Simulation summary

We ran AM05 on the (11-20) surface of NiAgF2 [R-3m] (8.7 Å film) and found that its electron work function is 4.2 eV.

We ran DFT (PBEsol) on the Zn_Ag^{0} defect in Mg3Y3Ag2Zn [P31m] (supercell size: 27 atoms) and found that its density of states N(E) averaged over approximately EF ± 0.4 eV is 0.778 states/eV per atom.

We ran HSE06 hybrid DFT on a thin (11-20)-oriented layer of PdAuCuSn2 (around 9 Å in thickness, indices relative to the ordered structure's axes, outermost Sn exchanged for Sb) and found that its calculated bandgap energy is 0.0 eV.

When the Pt_Ir defect in Mo3Ir [Pm-3n] (substituted fraction x = 1/8) is calculated with DFT-LDA (remark: doubtful: it includes the strain energy of another functional's geometry), the energy of substitution is -0.1 eV.

We ran DFT (PBEsol) on the (100) LaNiGa3 surface [I-4m2] (8.4-Å-thick slab) and found that its electron work function is 3.9 eV.

We ran DFT (PBEsol) on the Pb_Sb defect (site 2 of 2) in La8Sb5Te [I-4] (substituted fraction x = 1/10) and found that its density of states N(E) averaged over approximately EF ± 0.4 eV is 0.913 states/eV per atom.

When the (11-20) surface of BaMgBiH [P3m1] (12.0 Å film) is calculated with HISS (remark: doubtful: it includes the strain energy of another functional's geometry), the surface formation energy is 0.6 J/m².

We ran MACE-MPA-0 (machine-learned potential) on Sr8SnPbO12 [R-3] and found that its volume per atom is 16 Å³/atom.

We ran N12 on the (101) PtAuSn4 surface [P4/mmm] (15.2-Å-thick slab) (remark: doubtful: it includes the strain energy of another functional's geometry) and found that its surface formation energy is 0.5 J/m².

We ran r2SCAN+SOC on the (11-20) MgYPt2Si2 surface [P-3m1] (4.2-Å-thick slab) and found that its electron work function is 4.2 eV.

When δ-SrSiO3 is calculated with DD-r2SCANH, the calculated largest energy gap near the Fermi level is 8.295 eV and the calculated energy gap between occupied and unoccupied states is 8.295 eV.

When the As_N defect in epsilon-Co3N (substituted fraction x = 1/6) is calculated with PBEsol+DMFT, the largest local d moment surviving at long times in the paramagnet is 0.651 μ_B and the highest instantaneous on-site magnetic moment of the d electrons is 1.597 μ_B.

When InGe3 [I4/mmm] is calculated with r2SCAN meta-GGA, the calculated bandgap energy is 0.0 eV.

We ran HSE03 on the V_Ir^{0} defect (site 3 of 3) in W2Mo2Ir3Pt [Pmm2] (supercell size: 32 atoms) and found that its density of states N(E) averaged over approximately EF ± 0.4 eV is 0.503 states/eV per atom.

When HfNiP [Pnma] is calculated with DFT (PBEsol), the density of states N(E) averaged over approximately EF ± 0.4 eV is 0.493 states/eV per atom.

When SmOF [Pnma] is calculated with r2SCAN meta-GGA, the maximum local spin moment is 4.896 μ_B.